Cl-terminated α-cristobalite SiO2(101) (4.9 Cl nm⁻²), etch step (*O)3SiCl + HCl(g) + H2O(g) → (*O)2SiCl2 + *OH + H2O(g) (HCl breaking the Si-O back bond, with H2O as the proton's relay), 1.63 nm² slab model by r2SCAN+rVV10 (remark: this method missed its lab check on barriers; a better way to the gas may need less) => maximum energy increase from any state to any later state along the reaction path, counting desorption 1.90 eV